DFT results

When Sn2ZnO3 (Pmn2_1) is calculated with PBEsol, the V/N is 18.2 Å³/atom.
We ran HSE06 on Ta3RhPt2 (P4/mmm) and found that its computed E_g is 0.00 eV.
When Ir-site Cu (Cu(Ir)) (next to 11 Ir and 1 W) in WIr8 (I4/mmm) (substituted fraction x = 1/24) is calculated with PBEsol, the mean density of states in a window of roughly ±0.4 eV centred on E_F is 0.814 states/eV per atom.
We ran PBEsol on the (11-20) surface of Ca2NH (R-3m) (14.1 Å film) and found that its ionization energy is 2.94 eV.
When the (010) surface of MgHg2SSe2 (Cmc21) (10.9 Å film) is calculated with PBEsol, the E_vac − E_CBM is 4.66 eV.
When Fe6CoPt (Pmmm) is calculated with PBEsol, the mean density of states in a window of roughly ±0.4 eV centred on E_F is 0.788 states/eV per atom, the spin polarization P close to the Fermi level is -35.75 % and the largest on-site spin moment is 2.778 μB.
When an isolated sheet of Bi2Sb3GaTe9 (Cm) (thickness of 2 layers) is calculated with rVV10 (remark: doubtful), the E_vac − E_CBM is 5.02 eV.
We ran r2SCAN+D3(BJ)-ATM on Ga-site Cd (Cd(Ga)) (site 1 of 5) in Ga5AlN5As (P3m1) (substituted fraction x = 1/20) (remark: doubtful) and found that its substitutional energy is 1.49 eV.